DFT results

1. a-Si–B–Zr–O (24.3 at.% Si, 8.7 at.% B, 1.7 at.% Zr and 65.2 at.% O): r²SCAN with HSE06's shift (remark: a learned potential made the glass) refractive index at 633 nm 1.486